gas-phase dissociation GaMe2(OPh)⁺ → GaMe(OPh) + CH3⁺ by ωB97M-V//ωB97X-D3(BJ) (remark: not checked against measurements) -> dissociation energy at 0 K 5.49 eV
gas-phase dissociation Si(NEt2)(OMe)2⁺ → Si(NEt2)(OMe)⁺ + OCH3 by ωB97M-V//ωB97X-D3(BJ) (remark: not checked against measurements) -> dissociation energy at 0 K 5.10 eV
gas-phase dissociation ZnMe(CF3)⁻ → ZnMe⁻ + CF3 by ωB97M-V//ωB97X-D3(BJ) (remark: not checked against measurements) -> dissociation energy at 0 K 2.63 eV
unimolecular decomposition MnH2⁻ → H⁻ + MnH in vacuum by ωB97M-V//ωB97X-D3(BJ) (remark: not checked against measurements; a ground state's spin is unsure) -> dissociation energy at 0 K 2.84 eV